Simulation summary

[r2SCAN meta-GGA] InGaZnO4 (amorphous), O atom (bonded to 2 In and 1 Ga; 3.97 Å from the defect) at interstitial H (charge +1; as a hydroxyl; nearest metals In at 2.5 Å, In at 2.7 Å, Ga at 2.7 Å, Ga at 2.9 Å and In at 3.1 Å) (remark: such values missed their lab check; a learned potential made the glass): ¹⁷O quadrupolar coupling constant C_Q = 5.32 MHz, electric field gradient asymmetry parameter = 0.20
[HSE06 on r2SCAN geometries] amorphous multicomponent oxide with In, Ga and Zn cations in a mole ratio of 1:4:1, O atom (bonded to 1 In and 2 Ga; 3.01 Å from the defect) at an O vacancy holding one H (charge -1; as H on metal; the missing O was bonded to 1 In and 2 Ga; nearest metals Ga at 1.4 Å, In at 1.9 Å, Ga at 2.1 Å, In at 3.4 Å and Ga at 3.5 Å) (remark: such values missed their lab check; a learned potential made the glass; metals trap two of the electrons, and in HSE06 such forms are almost never as stable as charge +1): ¹⁷O quadrupolar coupling constant C_Q = 4.47 MHz
[LAK on r2SCAN geometries] amorphous multicomponent oxide with In, Ga and Zn cations in a mole ratio of 2:2:1, O atom (bonded to 2 In and 1 Ga at 1.83 to 2.12 Å), defect-free, quenched sample 4 (remark: such values missed their lab check; a learned potential made the glass): ¹⁷O quadrupolar coupling constant C_Q = 5.57 MHz
[r2SCAN meta-GGA] amorphous In-Zn oxide (In:Zn = 1:1), O atom (bonded to 4 In; 3.89 Å from the defect) at interstitial H (charge +1; as a hydroxyl; nearest metals Zn at 2.4 Å, Zn at 2.6 Å, In at 2.6 Å, In at 2.8 Å and In at 3.0 Å) (remark: such values missed their lab check; a learned potential made the glass): ¹⁷O quadrupolar coupling constant C_Q = 3.22 MHz, electric field gradient asymmetry parameter = 0.14
[LAK on r2SCAN geometries] amorphous multicomponent oxide with In, Ga and Zn cations in a mole ratio of 3:2:1, O atom (bonded to 3 In and 1 Zn; 3.00 Å from the defect) at an O vacancy holding one H (charge +1; as H on metal; the missing O was bonded to 2 In and 2 Ga; nearest metals In at 2.0 Å, Ga at 2.3 Å, In at 2.3 Å, Ga at 2.4 Å and In at 2.9 Å) (remark: such values missed their lab check; a learned potential made the glass): ¹⁷O quadrupolar coupling constant C_Q = -2.41 MHz
[r2SCAN meta-GGA] amorphous indium zinc oxide with an atomic In:Zn ratio of 1:2, O atom (bonded to 1 In and 3 Zn at 1.99 to 2.33 Å), defect-free, quenched sample 1 (remark: such values missed their lab check; a learned potential made the glass): ¹⁷O quadrupolar coupling constant C_Q = -2.50 MHz, electric field gradient asymmetry parameter = 0.54
[r2SCAN with semicore states] amorphous indium gallium oxide with an atomic In:Ga ratio of 2:1, O atom (bonded to 1 In and 3 Ga at 1.95 to 2.27 Å), defect-free, quenched sample 2 (remark: such values missed their lab check; a learned potential made the glass): ¹⁷O quadrupolar coupling constant C_Q = -2.46 MHz
[r2SCAN meta-GGA] amorphous multicomponent oxide with In, Ga and Zn cations in a mole ratio of 10:1:1, O atom (bonded to 2 In and 1 Ga at 1.82 to 2.28 Å), defect-free, quenched sample 1 (remark: such values missed their lab check; a learned potential made the glass): ¹⁷O quadrupolar coupling constant C_Q = -4.61 MHz, electric field gradient asymmetry parameter = 0.86